Simulation summary

r2SCAN predicts that cubic Hf4Ni7Ge6 [Im-3m] (+4.5% biaxial strain in the (001) plane, other dimensions held) has a mean distance to the nearest neighbour of 2.569 Å, a shortest distance from Ni to its first shell of neighbours of 2.463 Å and a longest distance from Ni to its first shell of neighbours of 2.604 Å. PBE predicts that tetragonal Li2TaNbO6 [P4mm] has a static dielectric constant of 42.0. MACE-MPA-0+D3(BJ) (machine-learned potential) predicts that hexagonal MoSSe [P-6m2] (-1.5% uniaxial strain along [11-20], other dimensions held) has an energy relative to the unstrained cell of 3.277 meV/atom and a uniaxial stress, positive in tension of -3.782 GPa. LDA predicts that orthorhombic WMoIrAg [Pmm2] (+0.8% uniaxial strain along [100]) has a longest distance from Mo to its first shell of neighbours of 2.820 Å and a mean transverse strain of -0.207 %. HSE03 predicts that cubic spinel zinc indate has a calculated band gap of 2.72 eV. HSE06 gives Pb2TiHfO6 [P4/mmm] a calculated band gap of 3.60 eV. GLLB-SC predicts that rhombohedral lead niobate [R3] (+1% biaxial strain in the (0001) plane) has a calculated smallest direct gap of 4.775 eV. r2SCAN predicts that beta-Mn2V2O7 [C2/m] (+1.5% uniaxial strain along [100]) has an electron effective mass of 1.46 electron masses.